Simulation summary

r2SCAN meta-GGA predicts that an O atom (bonded to 1 In, 2 Ga and 1 Zn; to 1 In and 2 Ga without the defect; 2.91 Å from the defect) at interstitial H (charge -1; as H on metal; nearest metals Zn at 1.7 Å, In at 1.9 Å, Zn at 2.7 Å, In at 2.9 Å and Ga at 3.3 Å) in InGaZnO4 (amorphous) (remark: not checked against measurements; a learned potential made the glass; usually not the lowest form at this charge; includes a lasting rearrangement of the glass; without the cell's charged background, about 0.2 eV higher per unit of positive charge; with the core hole its sign may differ) has an initial-state oxygen 1s core-electron binding energy minus its mean value in the film without defects of 0.20 eV and an O 1s binding energy shift in the initial-state approximation, relative to the same atom without the defect of 0.16 eV.